Simulation summary

## isolated Li⁰–Cs⁰ atom pair, lowest electronic state found, unrestricted calculation
scalar-relativistic MP2 results
remark: less sure, as one determinant describes the pair poorly; unlike r2SCAN's
net number of unpaired spins (2 Å apart): 0.00

## Se on W's site in free-standing monolayer 2H-WSe2
r2SCAN+rVV10 results
remark: such values missed their lab check
transition level above valence band (+1/0): 0.05 eV
transition level below conduction band (+1/0): 1.65 eV
transition level relative to the vacuum level (+1/0): -5.30 eV
transition level above valence band (0/-1): 1.16 eV
transition level below conduction band (0/-1): 0.55 eV
transition level relative to the vacuum level (0/-1): -4.19 eV

## the reaction Ta(NH3)Cl2* → Ta(HCl)(NH2)Cl* on N-terminated ε-TaN(10-11)
optB88-vdW//rev-vdW-DF2 results
remark: the same calculation in rev-vdW-DF2 missed its lab check; further bonds break past the saddle
activation barrier from the adsorbed reactant: 1.94 eV

## intermediate in the aqueous cleavage of the Zn-O bond of Zn(OH)(H2O)2-OSn(OH)3 (a cluster model of an oxide of In, Ga, Zn or Sn, such as IGZO or ITO) by H2O2 (keeping its O-O bond), 3 further explicit waters, etchant at 1 mol/L, a path on which the metal first binds the new group; at this point: with the bond whole and a new group other than water on the metal
ωB97M-V/SMD//B3LYP-D4 results
Zn-O Wiberg bond order (bond to the leaving group): 0.14
intrinsic atomic orbital charge on the central Zn: 1.56 e
intrinsic atomic orbital charge on the leaving O: -1.00 e

## otherwise H-terminated Si(111), band of the Si-Si stretch of SiH bonded to two Cl and Si (mixed with the motion of the slab's own bonds; symmetric Si-Cl stretch of Cl bonded to Si; one mode per cell) at the reacting site after the step SiH2Cl2(g) → SiHCl2* + H* (at two neighbouring top atoms (bare Si and bare Si)), cell area 1.2 nm²
rev-vdW-DF2 results
remark: the product may have lower forms
mean length of the stretching bonds: 2.350 Å

## L12 ScIr3 [Pm-3m]
RPBE results
remark: not checked against measurements
ballistic conductance per area (across the (001) plane): 1.18 ×10¹⁵ S/m²
ballistic conductance per area (across the (110) plane): 1.18 ×10¹⁵ S/m²
ballistic conductance per area (across the (111) plane): 1.18 ×10¹⁵ S/m²
ballistic conductance per area (mean over all planes): 1.18 ×10¹⁵ S/m²

## hydroxylated hexagonal La2O3(0001), with 10.0 OH per nm², reaction HfCl4 → HfCl3* + Cl*, 1.20 nm² cell
optB88-vdW//r2SCAN+rVV10 results
remark: not checked against measurements; other bonds change too; the slab has a lower form; the surface has many forms, and lower ones may exist
reaction energy (from the separated reactants to the adsorbed products): -3.84 eV

## the gas-phase dissociation SiF3I⁺ → SiF2I⁺ + F
ωB97M-V//ωB97X-D3(BJ) results
remark: not checked against measurements
dissociation energy at 0 K: 4.52 eV

## non-crystalline TiO2, reaction Ti-O + NH3 → Ti-NH2 + H-O of one molecule with one Ti-O bond, at one 1.79 Å bond picked for a low product, with the attacked Ti bonded to 5 O, and the leaving O to 2 Ti at an angle of 138° to the bond, in the product
r2SCAN+rVV10 results
remark: a learned potential made the glass; other bonds change too; the attacked bond doesn't fully break
distance from the attacked Ti to the leaving O: 1.97 Å
distance from the attacked Ti to the molecule's N: 1.97 Å
distance from the molecule's N to the transferred H: 3.44 Å
distance from the leaving O to the transferred H: 0.99 Å

## zinc blende GaN with Gd on 4.17% of the cation sites, stress-free, one quasi-random Ga46Gd2N48 cell
HSE06 on r2SCAN+rVV10 geometries results
remark: not checked against measurements
energy relative to the wurtzite phase: 25.0 meV per formula unit

## clean tungsten (110) surface, reaction C4H10N* → C4H9* + HN* at a full inhibitor layer of butylamine (bound by BuNH2 → C4H10N* + ½ H2; 6.1 per nm²), 1.48 nm² supercell
transition-state theory on r2SCAN+rVV10 results
remark: this method missed its lab check on layers' densities and losses; with estimated vibrations
log10 of the prefactor of the forward reaction in s⁻¹ (250 °C): 13.7
log10 of the rate constant of the forward reaction in s⁻¹ (250 °C): 0.4

## the reaction CCH2CH2CO* + O* → CCHCH2CO* + OH* on Ru(0001)
optB88-vdW//rev-vdW-DF2 results
remark: not checked against measurements
reaction energy (each species adsorbed separately): 0.75 eV

## OSG (SiCOH) with a Si-CH2-Si to Si-O-Si ratio of 1:3 (Si32C16O48H32 cell), one HF molecule, most favorable site in one cell, center to nearest glass atom 2.44 Å before insertion, shortest contact after insertion 1.61 Å for H–O
rev-vdW-DF2 on r2SCAN+rVV10 geometries results
remark: not checked against measurements; the glass is a bond-switching model
solution energy (from the free gas, negative if bound): -0.59 eV

## SiO2 glass with six Si atoms per OH group (represented by Si36O75H6), reaction Si-OH + NH3 → Si-NH2 + H2O of one molecule with one Si-OH bond, at one 1.61 Å bond selected for a low transition-state energy, attacked Si coordinated by 4 O, leaving O by 1 H and 1 Si, Si–O–H angle 131°
r2SCAN on r2SCAN+rVV10 geometries results
remark: the same calculation in r2SCAN+rVV10 missed its lab check on reaction energies; the glass is a bond-switching model
reaction energy (from the free gas and the empty glass, with the by-product removed to the gas, negative if favourable): 0.70 eV

## Rh/1H-MoS2 monolayer with one upper-face S monovacancy (one Rh atom, no substrate)
HSE06+rVV10 on r2SCAN+rVV10 geometries results
remark: the same calculation in r2SCAN+rVV10 missed its lab check
binding energy (at its deepest site, against the free atom, positive if bound): 4.53 eV
energy relative to the free atom (at the transition state for passing through): 0.48 eV
energy relative to an adatom on the pristine sheet (at its deepest site): -1.89 eV
energy relative to an adatom on the pristine sheet (at the transition state for passing through): 3.12 eV

## a-InGaZnO4 at a low density of 5.53 g/cm³, In atom (with a share of the trapped electrons; neighbours O at 2.08, 2.12, 2.29 and 2.45 Å; nearest metal In at 2.75 Å; 1.55 Å from the defect) at an O vacancy (charge 0; the missing O was bonded to 2 In and 1 Ga; nearest metals In at 1.5 Å, In at 2.0 Å, Ga at 2.9 Å, Ga at 3.2 Å and In at 3.2 Å)
LAK on r2SCAN geometries results
remark: such values missed their lab check, which had only other elements; a learned potential made the glass; the sign means little, as η is near 1
quadrupole coupling C_Q of ¹¹⁵In: -309 MHz
field-gradient asymmetry η: 0.94

## Cl-doped SnO2 (P42/mnm, 2.08% of O sites substituted, 1.1×10²¹ cm⁻³), periodically arranged neutral dopants, cell fixed to the undoped r2SCAN one, site point group mm2, spin-orbit interaction omitted
DFT (r2SCAN) results
remark: the same calculation in HSE06 missed its lab check; another form is close in energy, and other methods may prefer it
computed change in the band gap on doping (between the host-like band edges): 0.004 eV

## isolated Zr⁰–Pd⁰ atom pair, lowest electronic state found, unrestricted calculation
scalar-relativistic MP2 results
remark: unlike r2SCAN's
net number of unpaired spins (0.45 Å apart): 2
net number of unpaired spins (0.5 Å apart): 2
net number of unpaired spins (0.7 Å apart): 4

## hydroxylated rutile SnO2(110), with 4.7 terminal OH and 4.7 bridging OH per nm², surface O atom (bonded to H and 2 Sn; donating an H bond to O; 0.7 Å below the surface's top heavy atom; one of 6 alike)
HSE06 ΔSCF on r2SCAN+rVV10 geometries results
remark: its lab check passed, but had no case like this
core-level O 1s binding energy (from the vacuum level, calibrated to one measured line): 537.33 eV
core-level O 1s binding-energy shift (relative to the substrate's own line): 1.29 eV

## alpha-Al2O3 [R-3c], interstitial Ag
r2SCAN with HSE06 band edges results
remark: a lower state may be missing; the guest may have taken a host atom's site; the carriers may be the host's own; a charge may not be stable
highest stable charge: 4 e

## non-crystalline HfF4, reaction Hf(acac)* + F* + Hacac(g) → Hf(acac)2* + HF(g) at a top Hf atom (originally bonded to 6 F), 1.39 nm² surface cell
RPBE//r2SCAN+rVV10 results
remark: not checked against measurements; a state may be metastable; one site of one small amorphous model
reaction energy of the ligand's uptake: 1.30 eV

## breakup of the adsorbed acetylacetonate complex Co(CH3C(O)CHC(CH2)O)(acac) into the adsorbates Co(acac) and CH3C(O)CHC(CH2)O on cobalt/silicon-terminated CoSi(100), acac: acetylacetonate
optB88-vdW//rev-vdW-DF2 results
remark: the same calculation in rev-vdW-DF2 missed its lab check; DFT didn't follow the whole path
activation barrier from the adsorbed reactant: 1.04 eV

## two-step thermal ALD of IrSi on the Si termination of IrSi(011) (axis convention b < a < c) with the IrF6 half-cycle followed by the SiH4 half-cycle, doses: 10 Pa for 2 s then 100 Pa for 10 s, with 5 s purges
a mean-field microkinetic model on r2SCAN+rVV10//rev-vdW-DF2 (worse than guessing on published processes) results
remark: this model missed its lab check; saturation is unsure, as dense layers rebuild the surface; self-limited growth, off the film's composition; the amount may depend on the film's assumed reach
net Ir growth per cycle (400 °C): 18 atoms/nm²
net Si growth per cycle (400 °C): 29 atoms/nm²

## gas-phase reaction Ni(acac)2 + H2 → NiH(acac) + Hacac, acac: acetylacetonato
CCSD(T)//PBE0-D3(BJ) results
remark: not checked against measurements; the saddle lies below the separated products; a ground state's spin is unsure; the products need a change of spin; oxidative addition wasn't searched
activation enthalpy at 298 K (one step, from separated reactants): 125.4 kJ/mol